crystal & symmetry & system & method & energy released on O$_{2}$ uptake [eV per molecule] & first-step O$_{2}$ uptake by mass [%] \\
\hline
CaNiSn & P4/nmm & species: O2 & DFT (r2SCAN) & 11.66 & 1.1 \\
Rb$_{4}$Ra$_{2}$SnAs$_{4}$ & Cc & - & r²SCAN+rVV10 & 6.95 & 5.3 \\